Formula; Space group; System; Theory; Remark; Result
SnSeS; P2/m; -; r2SCAN+rVV10; -; atomic volume 25.1 Å3/atom
ordered Sc₀.₄In₀.₄Ga₀.₂N; R3̄m; -; r2SCAN; doubtful; electron band mass 0.51 m_0
ordered Mg₀.₅Cd₀.₅Se; P1; -; r2SCAN; -; computed bandgap energy 1.88 eV
CaYPt₂; P4/mmm; +0.75% [001] uniaxial strain; LDA; -; atomic volume 20.0 Å3/atom
ZrNbSn₂Sb₂; P4mm; -; PET-OMat-S (machine-learned potential); -; enthalpy of formation -0.30 eV/atom
ordered Sn₀.₃₇₅Ge₀.₆₂₅; Cm; -; optB88-vdW; -; density of states within about 0.2 eV of the Fermi energy 0.081 states/eV per atom
CuGeSiP₃; Cm; -; HSE06; -; enthalpy of formation -0.19 eV/atom
ordered Cd₀.₅Hg₀.₂₅Zn₀.₂₅S; R3m; +2% [11̄00] uniaxial strain; vdW-DF-C09; -; "total energy per atom referenced to zero strain 1.241 meV/atom; uniaxial stress (tension positive) 0.927 GPa"
Ga3NPSb; P3m1; at 6 GPa; r2SCAN; -; volume change -6.386 %
ordered Na₀.₅Li₀.₅InTe₂; I4̄; -; r2SCAN+D3(BJ); -; hole effective mass (harmonic mean over directions) 0.458 m_0
La₂CoNiO₆; R3̄; +1.2% shear deformation between [112̄0] and [11̄00]; MACE-MPA-0 (machine-learned potential); without LO-TO splitting; top zone-centre optical mode 387 cm⁻¹
LaYO₂H₂; P4̄m2; SL with (m, n) = (1, 1); RPA@r2SCAN; -; enthalpy of formation -2.39 eV/atom